DFT results

crystal, system, method, remark, net Mo loading per cycle at T = 300 °C [atoms/nm²], net Mo loading per cycle at T = 400 °C [atoms/nm²]
"Mo(110) surface under thermal ALD of Mo with Mo(C₆H₆)(CO)₃, O₃ and H₂ supplied in turn", "doses: 10 Pa for 2 s then 100 Pa for 10 s then 100 Pa for 10 s, with 5 s purges", a mean-field microkinetic model on RPBE//rev-vdW-DF2 (worse than guessing on published processes), "this model missed its lab check; the model has no sink for the precursor's carbon, so any that stays limits growth; saturation is unsure, as dense layers rebuild the surface; unlimited, CVD-like growth from an endless supply of gas, with solid Mo2C favoured; the precursor alone deposits more if its residues can form a compound", 640, 120